According to r2SCAN+rVV10, CsYCdCl₆ (P312) has an electron effective mass m_n* (density of states) of 0.87 m₀, an effective density of states for electrons at T = 300 K of 2e+19 per cm³, a ΔE to next CB of 1.00 eV, a hole mass of 11 m₀, a hole DOS mass m_dh of 15 m₀ and a 300 K effective density of valence-band states N_V of 1.4e+21 per cm³. According to r2SCAN, ZnCr₂O₇ (P2₁) has a principal component of the electric field gradient at the zinc site of -3.40 ×10²¹ V/m², a η of the EFG at Zn of 0.55, a magnitude of the Zn quadrupole coupling constant of 10.0 MHz and a highest nuclear quadrupole resonance frequency of zinc of 2.85 MHz. According to r2SCAN, AlTaO₄ (Pnc2) has an electron effective mass m_n* (density of states) of 10 m₀, an effective density of states for electrons at T = 300 K of 8e+20 per cm³, a ΔE to next CB of 0.00 eV, a hole mass of 2.1 m₀, a hole DOS mass m_dh of 2.9 m₀ and a 300 K effective density of valence-band states N_V of 1.2e+20 per cm³. According to r2SCAN, MnRuGe₄ (I4/mcm) has a mean Bader charge on manganese atoms of 0.72 e, a mean Bader charge on ruthenium atoms of -0.60 e and a mean Bader charge on germanium atoms of -0.03 e. According to r2SCAN, Ag₂PdSn (F4̄3m) has a spectral reflectance R(λ) at 450 nm of 45 %, a spectral reflectance R(λ) at 550 nm of 21 %, a spectral reflectance R(λ) at 633 nm of 78 % and a spectral reflectance R(λ) at 650 nm of 82 %. According to r2SCAN, Ca₃Ag₂ (P4/mbm) has a volume-specific absorption cross-section σ_abs/V of a small sphere in H₂O (400–700 nm) of 53 μm²/μm³ and a volume-specific absorption cross-section σ_abs/V of a small sphere in H₂O (700–1350 nm) of 4.2 μm²/μm³. According to r2SCAN, Sc₆GaTe₂ (P6̄2m) has a N(E_F) with SOC of 0.41 per eV per atom. At the r2SCAN level, Sc4HfRu (P4/mmm) shows a spectral reflectance R(λ) at 450 nm of 46 %, a spectral reflectance R(λ) at 550 nm of 44 %, a spectral reflectance R(λ) at 633 nm of 51 % and a spectral reflectance R(λ) at 650 nm of 52 %. According to r2SCAN, Mg₂InGa₂ (P4/mbm) has a magnitude of the In quadrupole coupling constant of 86.5 MHz, a highest nuclear quadrupole resonance frequency of indium of 14.4 MHz, a principal component of the electric field gradient at the gallium site of -3.96 ×10²¹ V/m², a η of the EFG at Ga of 0.39, a magnitude of the Ga quadrupole coupling constant of 16.4 MHz and a highest nuclear quadrupole resonance frequency of gallium of 8.39 MHz. According to r2SCAN, Ca₂Mn₂Ge₂N (C2/m) has a principal component of the electric field gradient at the calcium site of -0.99 ×10²¹ V/m², a η of the EFG at Ca of 0.74, a magnitude of the Ca quadrupole coupling constant of 0.977 MHz, a highest nuclear quadrupole resonance frequency of calcium of 0.197 MHz, a principal component of the electric field gradient at the manganese site of -5.99 ×10²¹ V/m² and a η of the EFG at Mn of 0.81. At the r2SCAN level, CaZn₂Si₂ (I4/mmm) shows a mean Bader charge on calcium atoms of 1.41 e, a mean Bader charge on zinc atoms of 0.04 e and a mean Bader charge on silicon atoms of -0.74 e. At the r2SCAN+rVV10 level, C₁₂H₁₁N₂O₈V (P2₁/m) shows a volume per atom of 9.8 Å³/atom.